Within DFT (r2SCAN), an In dangling bond (backed by two As and two O) with added OH near the interface of Al2O3 on In-terminated InAs(001) (1.0 Å from interface 1 into the InAs, whose upper (001) face is cation-terminated and abuts Al$_{2}$O$_{3}$) (remark: one site in one model; shallow levels aren't counted; a lower structure may be missing; the passivant also bonds to other atoms) is found to have a stable charge state q for E$_{F}$ anywhere in the InAs band gap of 0.00 e.